{"compound": "Bi2OS2", "space_group": "P4/nmm, no. 129", "method": "PBE", "density [g/cm3]": 7.33, "energy above the convex hull of competing phases [meV per atom]": -9, "atomization energy per atom [eV/atom]": 3.52}
{"compound": "HgZrF6", "space_group": "I41/amd, no. 141", "method": "r²SCAN", "density [g/cm3]": 6.45, "energy above the convex hull of competing phases [meV per atom]": 67, "atomization energy per atom [eV/atom]": 4.51}
{"compound": "La2SiO4(CN2)", "space_group": "P21/c", "method": "r²SCAN", "density [g/cm3]": 5.06, "energy above the convex hull of competing phases [meV per atom]": -26, "atomization energy per atom [eV/atom]": 6.72}
{"compound": "YH2Cl", "space_group": "P21/m, no. 11", "method": "r2SCAN+rVV10", "density [g/cm3]": 3.64, "atomization energy per atom [eV/atom]": 3.97}
{"compound": "K5BeO3I", "space_group": "Ima2, no. 46", "method": "r²SCAN", "density [g/cm3]": 2.49, "energy above the convex hull of competing phases [meV per atom]": 43, "atomization energy per atom [eV/atom]": 3.45}
{"compound": "NaAlSiO4", "space_group": "R3, no. 146", "system": "treated as non-magnetic", "method": "r2SCAN+U", "density [g/cm3]": 2.53, "experiment": "NaAlSiO4 (soda anorthite): density 2.563 g/cm³ (298 K, artificial)"}
{"compound": "Cs2NaVO4", "space_group": "Cmc21", "method": "PBE", "density [g/cm3]": 3.83, "energy above the convex hull of competing phases [meV per atom]": 23, "atomization energy per atom [eV/atom]": 4.71}
{"compound": "Ti4O5", "space_group": "I4/m, no. 87", "method": "PBE", "density [g/cm3]": 4.91, "energy above the convex hull of competing phases [meV per atom]": 42, "atomization energy per atom [eV/atom]": 6.78, "total density of states (TDOS) at E_F [per eV per atom]": 0.42}
{"compound": "Pd3Zn4", "space_group": "P-1", "method": "r²SCAN", "density [g/cm3]": 9.85, "energy above the convex hull of competing phases [meV per atom]": 18, "atomization energy per atom [eV/atom]": 3.11, "total density of states (TDOS) at E_F [per eV per atom]": 0.25}
{"compound": "ErCoSn", "space_group": "Pnma, no. 62", "method": "PBE", "density [g/cm3]": 9.72, "energy above the convex hull of competing phases [meV per atom]": 5, "total density of states (TDOS) at E_F [per eV per atom]": 0.81}
{"compound": "LiZn2InSe4", "space_group": "I-4, no. 82", "method": "r²SCAN", "density [g/cm3]": 4.86, "energy above the convex hull of competing phases [meV per atom]": 6, "atomization energy per atom [eV/atom]": 3.07}
{"compound": "Y2ScPt3", "space_group": "Pnma, no. 62", "method": "r²SCAN", "density [g/cm3]": 10.69, "energy above the convex hull of competing phases [meV per atom]": 31, "atomization energy per atom [eV/atom]": 6.19, "total density of states (TDOS) at E_F [per eV per atom]": 0.59}